{"formula": "4H-carborundum", "sg": "P63mc", "case": "hydrogen interstitial adjacent to an oxygen interstitial, net spin 1 μB at charge 0 and 0 μB at charge -1, in a metastable form at charge -1", "xc": "r2SCAN", "remark": "one charge is never the lowest (negative U); one charge would lose its carrier to a band; such values missed their lab check", "relaxation energy (charge 0, from the geometry of charge -1) [eV]": 0.66, "Huang Rhys factor (charge 0, from the geometry of charge -1)": 17, "effective phonon energy (charge 0, along the 0/-1 configuration coordinate) [meV]": 35, "effective phonon energy (charge -1, along the 0/-1 configuration coordinate) [meV]": 36, "emission width at 0 K (hole capture at charge -1) [eV]": 0.42}
{"formula": "chlorinated m-HfO2(-111) with 2.3 singly coordinated and 6.9 bridging Cl per nm²", "case": "one impact of a neutral 15 eV Ar atom, incident along the normal, aimed at a point 0.1 Å from the highest atom, which is Cl, on a line that passes 0.07 Å from Cl 2.1 Å above the top and 0.70 Å from Hf 0.2 Å below the top, slab at 0 K, depths below the host's highest atom, negative above it", "xc": "r²SCAN molecular dynamics", "remark": "one trajectory, not a mean", "distance from the projectile to its nearest atom (at 1.3 fs) [Å]": 3.69, "distance from the projectile to its nearest atom (at 8.9 fs) [Å]": 3.04, "distance from the projectile to its nearest atom (at 16.6 fs) [Å]": 2.41, "distance from the projectile to its nearest atom (at 26.1 fs) [Å]": 1.85, "distance from the projectile to its nearest atom (at 29.8 fs) [Å]": 1.82, "distance from the projectile to its nearest atom (at 64.9 fs) [Å]": 2.99}
{"formula": "Pt(111) with one fcc-bound O atom per four top-layer Pt atoms (2×2 periodicity)", "case": "O atom (in C8H10O2Ru; bonded to C; the higher in binding energy of 2 such) of the adsorbed product of the step Ru(dmbd)(CO)3 → Ru(dmbd)(CO)2* + CO* (dmbd = 2,3-dimethylbutadiene), coverage 0.94 per nm²", "xc": "r²SCAN+rVV10", "remark": "the program warned about the relaxation's electronic state; the product may have lower forms", "bond length O-C [Å]": 1.17, "height above the adsorbate-free surface's top heavy atom [Å]": 1.7}
{"formula": "hydroxylated hexagonal La2O3(0001) (10.0 OH/nm²)", "case": "surface O atom (bonded to 2 La, and to Zr of the adsorbate; 0.2 Å below the adsorbate-free surface's top heavy atom) beside the adsorbed product of the step O-H* + Zr(NEtMe)4 → O-Zr(NEtMe)3* + HNEtMe, coverage 0.83 per nm²", "xc": "r²SCAN+rVV10", "remark": "one of several forms of this termination; the surface is metastable, as it has a lower form; the product may have lower forms", "shortest bond length O-La [Å]": 2.50, "longest bond length O-La [Å]": 2.51, "bond length O-Zr (to the adsorbate) [Å]": 1.94}